Computed values

Q: What does HSE give for orthorhombic ZrIrCu(100) surface (Cmcm) (6.3 Å thin film)?
A: The work function Φ is 4.4 eV.

Task: estimate the HSE12 result for monoclinic Ba2Sn3O8(110) surface (C2/m) (17.1 Å thin film).
Answer: ionization energy 6.2 eV

Task: estimate the r2SCAN+D3(BJ) result for orthorhombic NbTa4Mo4 (Imm2).
Answer: volume 17 Å³/atom

Task: estimate the HSE result for triclinic Hf2Zr4S3 (P-1).
Answer: formation energy from the elements -1.2 eV per atom

Task: estimate the optPBE-vdW result for m-zirconium dioxide(110) surface (7.3 Å thin film) (remark: doubtful: it includes the strain energy of another functional's geometry).
Answer: surface formation energy 1.4 J/m²
As measured, ZrO2 (monoclinic, P21/c) has a mean surface energy of 2.9 J/m² (surface enthalpy, hydrated surface, averaged over facets, calorimetry on nanoparticles).

Q: What does GGA-PBEsol give for a neutral Ir-on-Zn antisite defect in cubic Ir2ZnGa (Fm-3m) (supercell size: 32 atoms, reference: pure elements) (remark: doubtful)?
A: The formation energy is 1.9 eV.

Task: estimate the PET-OMAD-S (machine-learned potential) result for tetragonal LaCu6Si2 (P4/mmm).
Answer: arithmetic mean of the Voigt and Reuss shear moduli 52.04 GPa, Young's modulus (Voigt–Reuss–Hill average) 136.4 GPa, second-order elastic constant C11 203.6 GPa, second-order elastic constant C12 49.85 GPa, second-order elastic constant C13 101.5 GPa and second-order elastic constant C33 169.6 GPa

Task: estimate the DFT-LDA result for orthorhombic Ca2SnTe3(010) surface (Immm) (9.5 Å thin film).
Answer: ionization energy 4.9 eV

Task: estimate the GGA-PBEsol result for the (101) surface of CoCuSn4 (P4/mmm) (14.4 Å film).
Answer: work function Φ 4.3 eV

Q: What does vdW-DF2 give for monoclinic LuBiO4(001) surface (P2/c) (10.8 Å thin film) (remark: doubtful: it includes the strain energy of another functional's geometry)?
A: The surface formation energy is 1.0 J/m².

Q: What does HSE give for a neutral vacancy on the N sublattice (site 2 of 4) in monoclinic In3AlN4 (Pc) (cell size N_atoms = 32)?
A: The calculated width of the largest electronic gap close to EF is 2.165 eV and the calculated electronic gap between occupied and empty levels is 0.000 eV.

Task: estimate the MACE-MPA-0 (machine-learned potential) result for trigonal NiRhF6 (P312).
Answer: bulk modulus B 52 GPa

Q: What does r²SCAN give for a neutral vacancy on the Hf sublattice (next to 12 Co, 1 Fe and 3 Hf) in rhombohedral Hf3FeCo8 (R3m) (cell size N_atoms = 36)?
A: The average DOS within approximately ±0.4 eV of the Fermi level is 0.876 states/eV per atom, the spin polarization ratio near the Fermi energy is -51.91 %, the net spin magnetic moment per cell is 40.56 μ_B and the maximum local spin moment is 3.205 μ_B.

Task: estimate the PET-MAD-S 1.6 (machine-learned potential) result for hexagonal CaCuBi (P-62m).
Answer: second-order elastic constant C44 36.40 GPa, VRH Poisson's ratio 0.278, polycrystalline longitudinal elastic wave velocity vl 3.448 km/s, polycrystalline shear wave velocity 1.912 km/s and Debye temperature from elastic wave velocities 221.1 K

Q: What does GGA-PBEsol give for a neutral vacancy on the Ag sublattice in tetragonal BaAg2Al2 (I4/mmm) (supercell size: 25 atoms, reference: pure elements)?
A: The formation energy is 1.0 eV.

Q: What does GGA-PBEsol give for tetragonal HfPd2Au(110) surface (P4/mmm) (9.7 Å thin film)?
A: The surface formation energy is 1.5 J/m².

Task: estimate the r²SCAN result for O on the N site (site 5 of 7) in monoclinic Hf3Zr3NbN7 (Cm) (1 out of 21).
Answer: average DOS within approximately ±0.4 eV of the Fermi level 0.325 states/eV per atom

Task: estimate the r2SCAN+rVV10 result for Ni on the Ag site in tetragonal AgCuCdGeSe4 (I-4) (1 out of 4).
Answer: substitution energy 0.4 eV

Q: What does TASK give for an ultrathin sheet of orthorhombic C2N2H5Cl (Cmc2_1) (thickness of 3 layers) (remark: doubtful)?
A: The ionization energy is 7.9 eV.

Q: What does DFT-LDA give for a neutral Ge interstitial in RbGeVCl6 (P312) (27-atom cell)?
A: The net spin magnetic moment per cell is 8 μ_B and the maximum local spin moment is 2.284 μ_B.

Task: estimate the HSE result for MAX-phase niobium gallium carbide(11-20) surface (4.7 Å thin film) (remark: doubtful: it includes the strain energy of another functional's geometry).
Answer: surface formation energy 2.6 J/m²

Task: estimate the r²SCAN result for tetragonal Rh5Ni (P4/mmm).
Answer: volume 13 Å³/atom

Task: estimate the DFT-LDA result for a neutral Ni-on-P antisite defect in tetragonal ZrNi4P2 (P4_2/mnm) (cell size N_atoms = 28).
Answer: average DOS within approximately ±0.4 eV of the Fermi level 0.799 states/eV per atom

Q: What does vdW-DF-C09 give for the (100) surface of RhCu5 (Cmmm) (7.3 Å film)?
A: The work function Φ is 4.9 eV.

Q: What does DD-RSH-CAM+SOC give for a neutral Ge-on-Se antisite (3-fold site) in Ge7SSe2Te4 (Cm) (42-atom cell) (remark: doubtful)?
A: The calculated electronic gap between occupied and empty levels is 0.153 eV.

Q: What does r²SCAN give for Mo on the W site (site 1 of 2) in monoclinic TaW4N5 (Cm) (1 out of 12)?
A: The a-axis lattice constant is 4.975 Å, the b-axis length is 14.36 Å, the c is 2.881 Å, the average bond length at the dopant site (6 nearest neighbors) is 2.229 Å and the ΔV_atom/V_atom is -0.029 %.

Q: What does MACE-MPA-0 (machine-learned potential) give for LaY4 (R-3m)?
A: The arithmetic mean of the Voigt and Reuss shear moduli is 20.59 GPa, the Young's modulus (Voigt–Reuss–Hill average) is 52.50 GPa, the second-order elastic constant C11 is 74.30 GPa, the second-order elastic constant C12 is 23.79 GPa, the second-order elastic constant C13 is 19.02 GPa and the second-order elastic constant C33 is 78.16 GPa.

Task: estimate the DFT-LDA result for Ni on the Al site in tetragonal AgAlSiS4 (I-4) (1 out of 5).
Answer: net spin magnetic moment per cell 3 μ_B and maximum local spin moment 1.272 μ_B

Q: What does GGA-PBEsol give for hexagonal Zr2TiN(11-20) surface (P6_3/mmc) (7.9 Å thin film)?
A: The work function Φ is 3.2 eV.

Task: estimate the r2SCAN+D3(BJ) result for orthorhombic HfZrIr2W2 (Imm2).
Answer: volume 17 Å³/atom

Task: estimate the DFT-LDA result for Br on the S site (next to 1 Ag, 2 Y and 1 Zr) in orthorhombic YAgZrS4 (Imma) (1 out of 16) (remark: doubtful: it includes the strain energy of another functional's geometry).
Answer: substitution energy -0.2 eV

Task: estimate the r2SCAN+D3(BJ) result for trigonal ZrTi2N3 (P-3m1).
Answer: average DOS within approximately ±0.4 eV of the Fermi level 0.378 states/eV per atom